## interstitial N in the subsurface of Al-terminated Al3Ti(110), 10.0 N/nm² adlayer (7 per cell), weakest-bound atom placed in its most stable position at most 2.15 Å beneath the surface, all others adsorbed
rev-vdW-DF2 results
remark: this method missed its lab check on pure metals; the layer reconstructs the surface, and other reconstructions may be lower; a whole plane shifted sideways, so it may depend on the slab's size; metastable, as a structure with a displaced host atom lies lower; reference state: metastable, as a structure with a displaced host atom lies over 1 eV lower
relative energy vs. surface N: -0.90 eV

## N in a subsurface interstitial site of stepped Rh(211), N coverage 9.9 atoms/nm² (7 per cell), most weakly bound atom at its most stable site 2.15–4.3 Å below the surface, the rest staying adsorbed
rev-vdW-DF2 results
remark: this method missed its lab check on pure metals; metastable, as a structure with another adatom moved lies lower; reference state: metastable, as a structure with two adatoms bonded lies lower
relative energy vs. surface N: 0.64 eV

## interstitial N atom beneath the Ru(10-11) surface, 4.5 N/nm² adlayer (3 per cell), weakest-bound atom placed in its most stable position at most 2.15 Å beneath the surface, all others adsorbed
rev-vdW-DF2 results
remark: this method missed its lab check on pure metals
relative energy vs. surface N: 1.71 eV